Computed values

* Ag3 Pt1 (No. 221): GGA-PBEsol volume 16.1 Å³ per atom
* Al4 Co1 Cu4 Ni1 (No. 8): GGA-PBEsol volume 12.9 Å³ per atom
* Ba1 H1 Lu1 Te2 (No. 123), lattice fixed to that of BaLuTe2F: PET-MAD-S 1.6 (machine-learned potential) bulk modulus 39 GPa
* Co2 Fe3 (No. 164): GGA-PBEsol lattice constant a 3.857 Å, lattice constant c 4.748 Å, density 7.750 g/cm³, mean distance to the nearest neighbour 2.322 Å, shortest distance from Fe to its first shell of neighbours 2.316 Å, longest distance from Fe to its first shell of neighbours 2.795 Å
* Mn2Ru5Co (P3m1): r²SCAN volume 13.5 Å³ per atom
* MgGeS2 (P4/mmm): vdW-DF-cx (remark: without LO-TO splitting) top optical phonon 243 cm⁻¹
* PdPt2NiGe2 (P3m1): r²SCAN lattice constant a 4.008 Å, lattice constant c 6.501 Å, density 12.86 g/cm³, mean distance to the nearest neighbour 2.452 Å, shortest distance from Pt to its first shell of neighbours 2.475 Å, longest distance from Pt to its first shell of neighbours 2.985 Å
* C2H4N4 (No. 14), 1.5 GPa: optB88-vdW (remark: doubtful) hole mass (harmonic mean over directions) 9.014 m_e
* Mo1 Rh1 (No. 123), ε_biax = -2.4% in the (001) plane: r²SCAN density of states within about 0.2 eV of the Fermi level 0.519 states/eV per atom, mean Fermi velocity 7.567 10⁵ m/s, energy relative to the unstrained cell 27.38 meV/atom, mean in-plane stress, positive in tension -13.05 GPa
* MnAg3 (Pm-3m): SCAN+rVV10 (remark: not the ground state) volume 16.6 Å³ per atom
* Ge1 Li4 S6 Si1 (No. 8), ε_biax = +1.5% in the (001) plane: GGA-PBEsol volume 19.8 Å³ per atom
* Ta6 Ti2 Zr1 (No. 12): r²SCAN density of states within about 0.2 eV of the Fermi level 1.552 states/eV per atom, shear modulus (Hill average) 41.15 GPa, Young's modulus (Hill average) 113.8 GPa, Poisson's ratio (Hill average) 0.383, longitudinal speed of sound in a polycrystal 4.113 km/s, transverse speed of sound in a polycrystal 1.792 km/s